## SrZr3O6 (R32), on the lattice of SrTi3O6
GGA-PBEsol results
DOS within ~0.2 eV of EF: 0.614 states/eV per atom

## rutile vanadium dioxide, [100] axis strained uniaxially by -2%
DFT-LDA results
DOS within ~0.2 eV of EF: 0.661 states/eV per atom
spin polarization near the Fermi level: 45.97 %
maximum local spin moment: 0.852 Bohr magnetons

## perovskite strontium molybdate(IV) (Pm-3m)
PBE+U results
DOS within ~0.2 eV of EF: 0.370 states/eV per atom

## TiTaAl2 (Pmmm)
r2SCAN+rVV10 results
DOS within ~0.2 eV of EF: 0.555 states/eV per atom
mean Fermi velocity ⟨vF⟩: 4.662 10⁵ m/s

## tin zinc oxide SnZn₃O₄ (P4/mmm)
rev-vdW-DF2 results
DOS within ~0.2 eV of EF: 0.093 states/eV per atom

## Pt₆Ge₂Si (P-6)
AM05 results
DOS within ~0.2 eV of EF: 0.207 states/eV per atom

## NbNi₃ intermetallic (Pmmn)
SCAN results
DOS within ~0.2 eV of EF: 0.612 states/eV per atom

## EuGeN₂ (P3m1), [1-100] axis strained uniaxially by +2.4%
r2SCAN meta-GGA results
remark: doubtful
DOS within ~0.2 eV of EF: 0.603 states/eV per atom
spin polarization near the Fermi level: 83.96 %

## Be₂Cu intermetallic (Fd-3m), at 9 GPa
r2SCAN meta-GGA results
DOS within ~0.2 eV of EF: 0.143 states/eV per atom

## Ti₄C₃N (R-3m), under biaxial strain of -0.75% in the (0001) plane
GGA-PBEsol results
DOS within ~0.2 eV of EF: 0.211 states/eV per atom
energy difference ΔE with respect to the unstrained lattice: 2.137 meV atom⁻¹
⟨σ∥⟩ (tension positive): -4.718 GPa

## PdNi₃GeSi₃ (Pm)
r2SCAN meta-GGA results
DOS within ~0.2 eV of EF: 0.304 states/eV per atom

## monoclinic Cr₃Se₄ (C2/m), uniaxially strained by +2% along [010], zero transverse strain
GGA-PBE results
DOS within ~0.2 eV of EF: 0.321 states/eV per atom
spin polarization near the Fermi level: 91.71 %
maximum local spin moment: 3.402 Bohr magnetons
energy difference ΔE with respect to the unstrained lattice: 2.654 meV atom⁻¹
longitudinal stress in uniaxial tension (+) or compression (−): 2.221 GPa
expt.: unstrained Cr3Se4 (C2/m): ordered moment 3 μB (for Cr, 4.2 K, Cr II site)